Computed values

Compound & Symmetry & System & Method & Remark & Result \\
\hline
4H-silicon carbide & - & point defect V$_{\mathrm{Si}}$, 4H polytype, charge -2, spin 1, on the quasi-cubic site of Si, about Cs symmetry, nucleus: Si with 4 C at 1.83 to 1.90 Å, 1.83 Å from the atom with the most spin & PBEsol on HSE06 geometries & not fully relaxed & ∫(ρ↑ − ρ↓) dV over the atom's Voronoi cell 0.015 electrons \\
silicon & - & Zn$_{\mathrm{Si}}$–Cu$_{\mathrm{i}}$, charge 0, spin 1/2, about Cs symmetry, nucleus: Si with 3 Si at 2.34 to 2.36 Å, 1 Zn at 2.42 Å and 1 Cu at 2.64 Å, 3.93 Å from the atom with the most spin & HSE06 & - & ∫(ρ↑ − ρ↓) dV over the atom's Voronoi cell 0.003 electrons; l = 0 projected spin population in the atom's PAW sphere -0.001 electrons; d-projected spin magnetization within the atom's PAW sphere 0.001 electrons \\
alpha-quartz silica & - & Al$_{\mathrm{Si}}$–As$_{\mathrm{Si}}$, charge -1, spin 1/2, about C1 symmetry, nucleus: Si with 4 O at 1.61 to 1.62 Å, 3.12 Å from the atom with the most spin & r2SCAN on HSE06 geometries & this charge is never the stable one & ∫(ρ↑ − ρ↓) dV over the atom's Voronoi cell 0.004 electrons \\
monoclinic hafnium oxide & - & point defect C$_{\mathrm{i}}$, charge -1, spin 1/2, about C1 symmetry, nucleus: Hf with 7 O at 2.05 to 2.24 Å, 4.79 Å from the atom with the most spin & PBEsol on HSE06 geometries & this charge is never the stable one & ∫(ρ↑ − ρ↓) dV over the atom's Voronoi cell 0.005 electrons \\
c-indium oxide & - & Si$_{\mathrm{In}}$–O$_{\mathrm{i}}$, charge +2, spin 1/2, on the In site with 6 O at a mean 2.19 Å, about C1 symmetry, nucleus: Si with 6 O at 1.73 to 1.92 Å, part of the defect, 1.87 Å from the atom with the most spin & DD-PBE0 on HSE06 geometries & - & ∫(ρ↑ − ρ↓) dV over the atom's Voronoi cell -0.007 electrons \\
beta-silicon nitride & - & point defect N$_{\mathrm{Si}}$, charge +2, spin 1/2, about Cs symmetry, nucleus: Si with 4 N at 1.73 to 1.76 Å, 3.34 Å from the atom with the most spin, mean of 2 alike & PBEsol on HSE06 geometries & - & ∫(ρ↑ − ρ↓) dV over the atom's Voronoi cell 0.001 electrons \\
zinc-blende SiGe & F-43m & P on Ge's site next to a vacancy of Si, an ordered alloy, charge 0, spin 1/2, about Cs symmetry, nucleus: Si with 4 Ge at 2.39 to 2.43 Å, 5.91 Å from the atom with the most spin, mean of 2 alike & DD-PBE0 on HSE06 geometries & - & ∫(ρ↑ − ρ↓) dV over the atom's Voronoi cell 0.031 electrons \\